DFT results

Task: estimate the rMS-RPBEl result for Fe3CoPdNi (P4mm).
Answer: density of states within about 0.2 eV of the Fermi level 0.909 states/eV per atom, spin polarisation near the Fermi level -72.05 % and largest spin moment on one atom 3.024 μB

Task: estimate the DFT (PBEsol) result for Sn$_{4}$Au$_{2}$PdCo (C2/m).
Answer: density of states within about 0.2 eV of the Fermi level 0.513 states/eV per atom

Q: What does DFT (PBEsol) give for CuGe$_{2}$SSe$_{2}$ (Imm2)?
A: The density of states within about 0.2 eV of the Fermi level is 0.346 states/eV per atom.

Q: What does r2SCAN meta-GGA give for Ni$_{2}$ScSb (Fm-3m)?
A: The density of states within about 0.2 eV of the Fermi level is 0.437 states/eV per atom and the mean Fermi velocity is 3.862 10⁵ m/s.

Q: What does WC give for Rh$_{5}$V$_{4}$Nb (P4/mmm)?
A: The density of states within about 0.2 eV of the Fermi level is 1.087 states/eV per atom.

Task: estimate the HSE06 hybrid DFT result for yttrium monocarbide (Cmcm).
Answer: density of states within about 0.2 eV of the Fermi level 0.317 states/eV per atom and mean Fermi velocity 5.886 10⁵ m/s

Task: estimate the WC result for NbHf$_{3}$CN$_{3}$ (Amm2).
Answer: density of states within about 0.2 eV of the Fermi level 0.299 states/eV per atom

Q: What does LAK give for Cu$_{2}$Ni$_{5}$V (I4/mmm)?
A: The density of states within about 0.2 eV of the Fermi level is 0.687 states/eV per atom.

Q: What does HSE06 hybrid DFT give for SnW$_{3}$ (Pm-3n)?
A: The density of states within about 0.2 eV of the Fermi level is 0.434 states/eV per atom, the shear modulus (Hill average) is 127.8 GPa, the Young's modulus (Hill average) is 331.0 GPa, the elastic constant C11 is 507.8 GPa, the elastic constant C12 is 149.1 GPa and the elastic constant C44 is 101.6 GPa.

Task: estimate the mBEEF result for Cu2Se3 (Cmcm) (+2.4% biaxial strain in the (010) plane).
Answer: density of states within about 0.2 eV of the Fermi level 0.486 states/eV per atom

Task: estimate the PBEsol+SOC result for YPo (P63/mmc).
Answer: density of states within about 0.2 eV of the Fermi level 0.697 states/eV per atom

Q: What does r2SCAN+rVV10 give for WAg5Zn4 (P4/mmm)?
A: The density of states within about 0.2 eV of the Fermi level is 0.349 states/eV per atom.

Task: estimate the DFT-LDA result for Cd$_{3}$Ag$_{3}$Mg$_{2}$ (P-6m2) (+0.8% uniaxial strain along [1-100]).
Answer: density of states within about 0.2 eV of the Fermi level 0.303 states/eV per atom

Task: estimate the MN15-L result for GaPt$_{3}$Y$_{4}$ (Pmm2).
Answer: density of states within about 0.2 eV of the Fermi level 0.677 states/eV per atom

Task: estimate the r2SCAN+SOC result for CrV$_{2}$B$_{6}$ (P6/mmm).
Answer: density of states within about 0.2 eV of the Fermi level 0.391 states/eV per atom, largest spin moment on one atom 1.869 μB and largest orbital moment on one atom, in size 0.012 μB

Q: What does DFT-LDA give for L10 RhV (+2% uniaxial strain along [100])?
A: The density of states within about 0.2 eV of the Fermi level is 1.083 states/eV per atom, the mean Fermi velocity is 4.390 10⁵ m/s, the energy relative to the unstrained cell is 5.420 meV/atom and the uniaxial stress, positive in tension is 6.541 GPa.